At the PBE0-D3(BJ) on r2SCAN+rVV10 geometries level, one Kr atom in glassy Si2N2O (remark: not checked against measurements; a learned potential made the glass) shows a median of E_TS − E_gas for permeation over 5 cells (TS: highest point of the easiest path through the glass, gas: free-gas reference state) of 6.20 eV.
According to rev-vdW-DF2 on r2SCAN+rVV10 geometries, one Ar atom in low-density a-SiO2 (passing through a ring of 8 Si and 8 O at one periodic cell's bottleneck, centred 2.74 Å from the nearest atom of the undisturbed structure, closest contact 2.90 Å between Ar of the gas and O of the glass) (remark: not checked against measurements; the glass is a bond-switching model) has a permeation energy barrier ΔE_perm (top of the easiest pathway through the glass, with the free gas as zero) of 0.10 eV and an energy barrier for diffusion along the easiest path through the glass (highest point minus lowest-energy site) of 0.35 eV.